Calculated properties

crystal & case & functional & remark & result \\
\hline
Ru(acac)2(CO)2* → Ru(acac)(CO)2* + acac* (acac = acetylacetonate) on Ru(0001) with a preadsorbed O layer of 5.0 per nm² & 1.59 nm² cell, acac: acetylacetonate & r²SCAN+rVV10//rev-vdW-DF2 & the same calculation in rev-vdW-DF2 missed its lab check on clean surfaces' barriers; a lower path may have been missed; any barrier to entering the layer is left out; DFT didn't follow the whole path & energy of the transition state relative to the gas-phase reactant -2.55 eV \\
SiHCl3* → SiCl3* + H* on Cl-precovered Co/Si-terminated CoSi(100) (8.5 Cl/nm²) & simulation cell of 1.17 nm² in the surface plane & r²SCAN+rVV10//rev-vdW-DF2 & the same calculation in rev-vdW-DF2 missed its lab check on clean surfaces' barriers; the layer rearranges into a higher form than its reference, and a lower one may exist; any barrier to entering the layer is left out; the slab's lower magnetic state isn't used & energy of the transition state relative to the gas-phase reactant 1.48 eV \\
reaction Si2H6* → SiH3SiH2* + H* on Si-terminated PtSi(011) (axes b < a < c) precovered with 15.8 Si per nm² & simulation cell of 1.58 nm² in the surface plane & RPBE//rev-vdW-DF2 & the search may have missed a lower arrangement of the layer & energy of the transition state relative to the gas-phase reactant 0.89 eV \\
the reaction Mo((CH3)3CN)2(N(CH3)2)2* → Mo((CH3)3CN)(N(CH3)2)2* + (CH3)3CN* on Mo(110) precovered with 4.6 CO per nm² & 1.75 nm² cell & optB88-vdW//rev-vdW-DF2 & the same calculation in rev-vdW-DF2 missed its lab check on clean surfaces' barriers; any barrier to entering the layer is left out & energy of the transition state relative to the gas-phase reactant -4.32 eV \\
the reaction BH2OC(CF3)(CHC(CF3)(O))* → BHOC(CF3)(CHC(CF3)(O))* + H* on Rh(100) & - & RPBE//rev-vdW-DF2 & - & energy of the transition state relative to the gas-phase reactant -0.37 eV \\
the reaction Ru(dmbd)(CO)3* → Ru(dmbd)(CO)2* + CO* on Al-terminated RuAl(100) precovered with 22.3 Ru per nm² & 1.61 nm² cell, dmbd: 2,3-dimethylbutadiene & RPBE//rev-vdW-DF2 & the search may have missed a lower arrangement of the layer & energy of the transition state relative to the gas-phase reactant -2.66 eV \\
SiH2Cl2* → SiHCl2* + H* on Ni/Si-terminated NiSi(111) with 1.9 Me-amd per nm² & 1.54 nm² cell, Me-amd: N,N'-dimethylacetamidinate & optB88-vdW//rev-vdW-DF2 & the same calculation in rev-vdW-DF2 missed its lab check on clean surfaces' barriers; the barrier may be too high, as the path starts above the reactants' lowest state; the layer rearranges into a higher form than its reference, and a lower one may exist; the search may have missed a lower arrangement of the layer; the saddle is mainly another motion than the bond's breaking & energy of the transition state relative to the gas-phase reactant -0.18 eV \\
reaction IrCp(CO)2* → IrCp(CO)* + CO* on Ir(211) precovered with 5.5 H per nm² & simulation cell of 1.82 nm² in the surface plane & optB88-vdW//rev-vdW-DF2 & the same calculation in rev-vdW-DF2 missed its lab check on clean surfaces' barriers & energy of the transition state relative to the gas-phase reactant -3.35 eV; energy of the transition state less that on the clean surface, both relative to the gas 1.31 eV \\
the reaction Ti(CH3)Cl3* → Ti(CH3)Cl2* + Cl* on Si-terminated C54-TiSi2(111) precovered with 8.8 Si per nm² & 1.36 nm² cell & RPBE//rev-vdW-DF2 & - & energy of the transition state relative to the gas-phase reactant 0.95 eV; energy of the transition state less that on the clean surface, both relative to the gas -0.03 eV \\
loss of CH3 from adsorbed AlH(CH3)2, giving AlH(CH3)* and CH3*, on Al-terminated Al3Ta(110) already carrying 8.6 CH3 per nm² & simulation cell of 1.4 nm² in the surface plane & RPBE//rev-vdW-DF2 & the layer has a lower arrangement that the search missed; the surface itself rearranges; the layer rearranges into a higher form than its reference, and a lower one may exist; any barrier to entering the layer is left out; only an estimate, as no saddle converged; a reactant or product has no intact minimum & energy of the transition state relative to the gas-phase reactant 1.74 eV \\
the reaction AlCl3* → AlCl2* + Cl* on Al/Sc-terminated Al3Sc(111) precovered with 10.3 Sc per nm² & 1.16 nm² cell & RPBE//rev-vdW-DF2 & the surface itself rearranges; the program warned about an electronic state & energy of the transition state relative to the gas-phase reactant -3.47 eV; energy of the transition state less that on the clean surface, both relative to the gas -2.69 eV \\
reaction Sc(MeCp)3* → Sc(cyclo[C(CH2)CHCHCHCH])(MeCp)2* + H* on Sc/Si-terminated ScSi(010) (axes c < a < b) & - & r²SCAN+rVV10//rev-vdW-DF2 & the same calculation in rev-vdW-DF2 missed its lab check & energy of the transition state relative to the gas-phase reactant -1.08 eV \\